Computed values

r²SCAN+rVV10 run on YInSe₂ [#166] finished: mass density = 5.36 g/cm³, energy relative to competing phases = 33 meV/atom, cohesive energy per atom = 4.60 eV/atom
DD-r²SCANH with spin-orbit coupling run on LuInSe₂ [#166] finished: DD-r²SCANH E_g(min. direct) − E_g(fundamental) = 1.25 eV
r²SCAN+rVV10 run on Cs2HfCl6 [Fm-3m] finished: bulk modulus K = 16 GPa
a fit to the RPA's screening (on r²SCAN's bands) run on BeGa₂S₄ [#121] finished: inverse screening length = 1.28 Å⁻¹
DD-r²SCANH with spin-orbit coupling run on tetragonal silver gallium disulfide finished: DD-r²SCANH E_g(min. direct) − E_g(fundamental) = 0.00 eV
HSE06 run on Ca2PI [R-3m] finished: calculated band-gap energy = 2.4 eV
HSE06 run on Sr₂SbBr [#166] finished: calculated minimum direct band gap = 1.61 eV
r2SCAN run on LiBiSe₂ [#166] finished: ΔH_f = -0.8 eV/atom
r²SCAN+rVV10 run on Sr₂BiCl [#166] finished: mass density = 5.03 g/cm³, energy relative to competing phases = 135 meV/atom, cohesive energy per atom = 3.66 eV/atom
r²SCAN+rVV10 run on Sr₂SbI [#166] finished: ΔH_f = -1.6 eV/atom
r²SCAN+rVV10 run on Ca₂SbCl [#166] finished: bulk modulus K = 30 GPa
r2SCAN run on wurtzite-derived Zn₂PN₃ finished: high-frequency dielectric constant ε_∞ (r2SCAN) = 5.03